HSE06 hybrid DFT run on C16H12Cl2O2S in P-1 finished: theoretical least direct gap = 3.51 eV, theoretical band gap with spin-orbit coupling = 3.48 eV